{"formula": "M-phase (P21/c) HfO2 (111) film with 6 layers of metal ions and vacuum on both sides", "case": "bare, 1 Ti substituting Hf per 49 Å² of cell area, dopants in the first cation layer at the surface", "xc": "r2SCAN+rVV10", "remark": "this method missed its lab check", "Ti seg. energy vs. mid-film position (favorable when negative) [eV per Ti]": -0.301}
{"formula": "short-circuited TiN(111)/wz-Al0.86B0.14N(0001)/TiN(111) heterostructure with each electrode terminated by its Ti plane", "case": "thickness: 8 cation planes, alloy ordering: zigzag chains of the minority cation, electrodes: B1 TiN strained to the film, domain state: single", "xc": "PBEsol on r2SCAN+rVV10 geometries", "remark": "the same calculation in r2SCAN+rVV10 missed its lab check; an interface reacted; includes any change in the interface's bonding", "change in electron Schottky barrier height on polarization reversal (P away from minus toward the electrode) [eV]": -0.40}
{"formula": "rupture of the Si–N linkage of Si(NH2)2(OH)-N(SiH3)2, a molecular model of silicon nitride, by F⁻ together with NH4⁺ in aqueous medium", "case": "3 extra explicit H2O, [preassociated etchant] = 1 M, associative mechanism", "xc": "r2SCAN-D4/SMD//B3LYP-D4", "remark": "this method missed its lab check; probably overstates the barrier, as another protonated group would leave first; ωB97M-V's Si-N barriers are far below those from measured etch rates", "Gibbs free energy barrier at 25 °C (largest rise from the reactants or any preceding minimum) [kJ mol⁻¹]": 64.5, "log10 of the Eyring rate constant per bond (s⁻¹) at 25 °C and 1 M preassociated etchant": 1.5}
{"formula": "gaseous Si2HCl5", "case": "name: pentachlorodisilane", "xc": "G0W0@ωB97X-D3(BJ)//ωB97X-D3(BJ)", "remark": "not checked against measurements", "EB of occupied level 11 (numbered from the HOMO, degenerate levels grouped) [eV]": 25.6, "EB of occupied level 12 (numbered from the HOMO, degenerate levels grouped) [eV]": 26.4}
{"formula": "alpha-quartz silica", "case": "nearest-neighbor Hf(Si)–F(i) pair, M_tot = 0 μ_B at q = +1, M_tot = 1 μ_B at q = 0, metastable state at q = 0", "xc": "HSE06 hybrid DFT", "remark": "it has rearranged away from the named sites; the same atoms are lower as another defect; one vibration describes it poorly; such values missed their lab check", "ħΩ (charge +1, +1/0 configuration coordinate) [meV]": 25, "Huang–Rhys factor S for relaxation in charge state 0 from the geometry of charge state +1": 240, "ħΩ (charge 0, +1/0 configuration coordinate) [meV]": 27}
{"formula": "wurtzite AlN with Be on 16.7% of the cation sites and Zr on 16.7% of the cation sites", "case": "stress-free, one quasi-random Al32Be8Zr8N48 cell, uniform polarization reversal through the layered hexagonal structure", "xc": "HSE06 on r2SCAN+rVV10 geometries", "remark": "not checked against measurements", "polarisation switching barrier [meV per formula unit]": 163.7}
{"formula": "a P vacancy near the interface of HfO2 on In-terminated InP(001)", "case": "8.0 Å into the InP from interface 1, the upper cation-terminated (001) face of InP against HfO2, at a site bonded to 4 In", "xc": "TASK", "remark": "one site in one model; shallow levels aren't counted", "thermodynamically stable charge state for EF at the InP valence band maximum [e]": 1, "stable charge state for the Fermi level at the InP conduction band minimum [e]": -1}
{"formula": "HfO2", "sg": "Pca21", "case": "interstitial H next to interstitial O, charge -1, at a 3-fold site of O, C1 symmetry, local vibrational mode: the 2nd highest of 3, a bend or wag of H across its bond to O", "xc": "HSE06 at r2SCAN's lattice", "harm. freq. [cm-1]": 1118}
{"formula": "H elimination from adsorbed Rh(CH2CHCH2)(CO)2 to adsorbed Rh(CH2CCH2)(CO)2 on Si-terminated RhSi(011) (MnP-type, lattice axes b < a < c) carrying 7.6 I/nm²", "case": "periodic surface cell of 1.58 square nanometres", "xc": "r2SCAN+rVV10//rev-vdW-DF2", "remark": "the same calculation in rev-vdW-DF2 missed its lab check on clean surfaces' barriers; it binds differently on the clean surface", "change in apparent activation energy relative to the clean surface, both measured from the gas phase [eV]": 3.64}
{"formula": "A-lanthanum oxide", "case": "point defect Cu(La), charge -2, atom: O with 1 Cu at 1.85 Å and 3 La at 2.39 to 2.46 Å, 1.8 Å from the defect", "xc": "r2SCAN ΔSCF", "remark": "such values missed their lab check", "ΔEB(O 1s) relative to the same site in the perfect lattice [eV]": 0.22, "O 1s core-level binding energy shift relative to the average over O sites in the perfect crystal [eV]": 0.35, "O 1s initial-state CLS vs. the equivalent site in defect-free bulk [eV]": 0.22, "final-state contribution to the O 1s core-level shift relative to the same site in the perfect crystal [eV]": 0.00}
{"formula": "regular O atom (as a self-trapping site) near the interface of amorphous HfO2 on amorphous InGaZn4O7", "case": "a-HfO2 side, 3.7 Å from interface 1, site with 2 Hf nearest neighbors", "xc": "HISS", "remark": "one site in one model; the same calculation in HSE06 missed its lab check", "U_eff = E(q+1) + E(q−1) − 2E(q) at q = +1 [eV]": 0.00}
{"formula": "amorphous In-Zn oxide (In:Zn = 1:2)", "case": "Zn atom (bonded to 4 O; 3.93 Å from the defect) at an O vacancy with two H 4.1 and 4.2 Å away (charge 0; as two H on metals; the missing O was bonded to 4 In; the metals nearest to the vacant site are In at 2.3 Å, In at 2.6 Å, In at 2.6 Å, In at 2.8 Å and Zn at 3.0 Å)", "xc": "r2SCAN meta-GGA", "remark": "not checked against measurements; a learned potential made the glass; with the core hole its sign may differ", "initial-state Zn 1s binding energy relative to the average for zinc in the defect-free film [eV]": -0.13, "Zn 1s binding energy shift in the initial-state approximation, relative to the same atom without the defect [eV]": -0.32}
{"formula": "amorphous In-Ga mixed oxide with a molar In-to-Ga ratio of 2:1", "case": "In atom (neighbours O at 2.08, 2.18, 2.19, 2.21 and 2.27 Å; H at 1.91 Å; nearest metal Ga at 3.11 Å; 1.91 Å from the defect) at an O vacancy holding two H (charge 0; as two H on metals; the missing O was bonded to 4 In; nearest metals In at 2.2 Å, In at 2.2 Å, In at 2.3 Å, In at 2.4 Å and Ga at 3.7 Å)", "xc": "r2SCAN meta-GGA", "remark": "such values missed their lab check, which had only other elements; a learned potential made the glass", "C_Q (e²qQ/h) of ¹¹⁵In [MHz]": 141, "asymmetry parameter η of the electric field gradient tensor": 0.16}
{"formula": "aqueous-phase rupture of the Ge–O linkage in Ge(OH)3-OSiH3, a cluster mimicking the oxide on SiGe, by the OH⁻ anion", "case": "with 4 extra explicit water molecules and 1 M etchant, via an associative route", "xc": "r2SCAN-D4/SMD//B3LYP-D4", "remark": "this method missed its lab check; in ωB97M-V/SMD it lies below a neighboring minimum, so is no barrier from that side", "G_rel of the 2nd TS (H transfer, 25 °C, reference: reactants at infinite separation) [kJ mol⁻¹]": -3.6}
{"formula": "amorphous Si3N4 surface terminated with 4.3 NH2 and 4.3 NH per nm²", "case": "etch step (*N)Si(OH)3 + H2O(g) + H2O(g) → *NH + H2O(g) + Si(OH)4(g) (H2O breaking the last Si-N back bond, with a second H2O as the proton's relay; once the site has reacted with 2 H2O), Si center with bond distances of 1.62, 1.64 and 1.64 Å to O and 1.75 Å to N before reaction, 1.75 Å bond cleaved, 1.16 nm² simulation cell", "xc": "RPBE//r2SCAN+rVV10", "remark": "not checked against measurements; its edge-sharing tetrahedra may be unusually reactive; one patch of a glass that a learned potential made; one site of one small amorphous model; the surface is metastable, as it has a lower form", "energy of reaction for infinitely separated reactants and products [eV]": -0.84, "energy of reaction from infinitely separated reactants to surface-bound products prior to desorption [eV]": -1.14, "energy required to desorb both gaseous products [eV]": 0.30}
{"formula": "bare TiN(100)", "case": "surface Ti atom (bonded to 5 N, and to C of the adsorbate; level with the adsorbate-free surface's top heavy atom; one of 2 alike) beside reacted NiCp2 (split into C5H5Ni (on N) and C5H5 (on Ti)), coverage 0.86 per nm²", "xc": "RPBE ΔSCF on r2SCAN+rVV10 geometries", "remark": "its lab check passed, but had no case like this; other products may be lower", "Ti 2p3/2 binding energy shift relative to the substrate peak [eV]": 0.17}